First-principles data

- hexagonal francium tin arsenide (FrSnAs) [P63mc, No. 186], (10-10) surface plane, slab thickness = 7.3 Å: GGA-PBEsol theoretical band-gap energy 0.31 eV
- Pt3Si [C2/m], Bi substituting for Si, 1 in 8: r²SCAN unit-cell parameter a 7.837 angstrom, length of lattice vector b 7.856 angstrom, c 5.455 angstrom, ⟨dNN⟩ (dopant site, 6-fold coordination) 2.691 angstrom, relative change in volume per atom 2.694 %
- monoclinic V4Rh intermetallic [C2/m, No. 12], (010) surface plane, slab thickness = 4.1 Å: r²SCAN theoretical band-gap energy 0.00 eV
- trigonal ordered Sr0.5Ca0.5ZnSi [P-3m1, No. 164]: r²SCAN D(E) averaged from about 0.2 eV below to about 0.2 eV above EF 0.182 states/eV per atom
- Zr2Ta2Rh [I4/mmm], (110) surface, 4.7 Å film: HSE (remark: doubtful: it includes the strain energy of another functional's geometry) specific surface energy 2.08 J/m^2
- tetragonal VCr2Mn3 intermetallic [P4/mmm, No. 123], (110) surface plane, slab thickness = 9.9 Å: r²SCAN D(E) averaged from about 0.2 eV below to about 0.2 eV above EF 0.957 states/eV per atom
- rhombohedral Ba2SrZn2Ga2 intermetallic [R-3m, No. 166], (11-20) surface plane, slab thickness = 11.2 Å: GGA-PBEsol theoretical band-gap energy 0.00 eV
- hafnium tantalum silicide (HfTaSi), (100) film, roughly 11 angstroms thick, using the ordered phase's crystallographic axes, outermost tantalum atoms replaced by niobium: r²SCAN D(E) averaged from about 0.2 eV below to about 0.2 eV above EF 0.696 states/eV per atom